First-principles data

(301)[010] symmetric tilt GB in C11b-structure WSi2; PBEsol + spin-orbit coupling + Landauer transport (remark: the same calculation in r2SCAN missed its lab check on pure metals' clean boundaries; may not be converged; sensitive to the cell, as the crystal has few channels); ASR (area-specific resistance) 11.1 fΩ m²; mean electron reflection probability 60.2 %; area-normalised Landauer conductance, G/A 0.05408 ×10¹⁵ S/m²
amorphous HfO2 with 6.7 OH/nm², reaction [C6H6N]* + Hf(MeCp)2Me(OMe) → Me* + [C6H6N]Hf(MeCp)2(OMe) (Hf(MeCp)2Me(OMe) = methoxo(methyl)bis(methylcyclopentadienyl)hafnium) at a full inhibitor layer of aniline (bound by aniline + OH* → C6H6N* + H2O; 4.2 per nm²), less one molecule per cell,, 1.19 nm² supercell, gas pressure 10 Pa; transition-state theory on optB88-vdW//r2SCAN+rVV10 (remark: not checked against measurements; one patch of a glass that a learned potential made; with estimated vibrations); log10 of the net turnover frequency in s⁻¹ at 150 °C, neglecting competing reactions -18.9; log10 of the net turnover frequency in s⁻¹ at 250 °C, neglecting competing reactions -16.0; log10 of the net turnover frequency in s⁻¹ at 350 °C, neglecting competing reactions -14.1